First-principles data

Task: estimate the r²SCAN+U result for tetragonal Ba2NiIrO6 in I4/mmm.
Answer: density 7.87 g/cm³ and energy above competing phases 19 meV/atom

Q: What does a constant relaxation time in r²SCAN with spin-orbit coupling give for MgInAsTe in P3m1 (temperature: 300, doping: 19)?
A: The Seebeck coefficient with 10¹⁹ electrons per cm³ at 300 K from the bands alone is -57 μV/K and the Seebeck coefficient with 10¹⁹ holes per cm³ at 300 K from the bands alone is 229 μV/K.

Q: What does DFT (r2SCAN) give for the (0001) surface of Hf8N in P-3m1?
A: The work function is 4.55 eV.

Q: What does DFT (r2SCAN) give for Ti2Ni7 in C2/m?
A: The volume is 11.4 Å³/atom.

Q: What does DFT (r2SCAN) give for monoclinic Li3YI6 in C2?
A: The bulk modulus is 13 GPa.

Q: What does r²SCAN+rVV10 give for monoclinic Sn3O2Br2 in P2_1/m?
A: The density is 5.09 g/cm³, the energy above competing phases is 71 meV/atom and the cohesive energy is 3.85 eV/atom.

Task: estimate the hybrid DFT (HSE06) result for cubic PtGa in P2_13.
Answer: calculated band gap 0.00 eV
Experimentally, PtGa (P213) has a band gap of 0 eV (B20, a metal, no gap).

Task: estimate the DFT (r2SCAN) result for trigonal Zn6Ga10Ge9N26 in P3.
Answer: shear modulus 103 GPa and Young's modulus 259 GPa

Q: What does DFT (r2SCAN) give for the (105) surface of TiV2Tc2 in P4/mmm?
A: The surface energy is 2.93 J/m2.

Q: What does DFT (r2SCAN) give for the (011) monoclinic Gd8AgGa7O24 surface in P2_1/c?
A: The surface energy is 1.36 J/m2.

Q: What does DFT (r2SCAN) give for monoclinic Co3NiSi4 in P2_1?
A: The volume is 10.6 Å³/atom.

Task: estimate the DFT (r2SCAN) result for the (310) surface of Ti5CN4 in I4/m.
Answer: surface energy 1.57 J/m2